Formula & Symmetry & System & Method & Remark & m$_{loc}$(C), q = -1, PAW-sphere projection [μB] \\
\hline
cubic Zn$_{4}$SeS$_{3}$ & P$\bar{4}$3m & C$_{S}$, chemically ordered alloy & r2SCAN meta-GGA & the spin is unsure & 0.32 \\